Computed values

- Mn₄GeS₈ [R-3m, no. 166], neutral Ge self-interstitial, 26-atom supercell, referenced to the pure elements: r²SCAN E_form 0.15 eV